Simulation summary

transition-state theory on optB88-vdW//r²SCAN+rVV10 (no better than guessing on published processes) gives the initial uptake of Mo(CO)6 after the inhibitor 1-hexyne (100 Pa; a layer with a one-molecule gap in each cell wherever it stays) on bare W(110) versus amorphous Si3N4 with 4.3 NH2 and 4.3 NH per nm² (precursor at 10 Pa) (remark: r2SCAN+rVV10 missed its lab check on sticking probabilities; first steps on ideal surfaces, not a film's selectivity; one patch of a glass that a learned potential made; the slab has a lower form; this approach missed its lab check on selectivity; uptake on W(110) is rough) a log10 of the uptake rate ratio of W(110) to Si₃N₄ at 150 °C of -17.4, a log10 of the uptake rate ratio of W(110) to Si₃N₄ at 250 °C of -14.6 and a log10 of the uptake rate ratio of W(110) to Si₃N₄ at 350 °C of -12.6.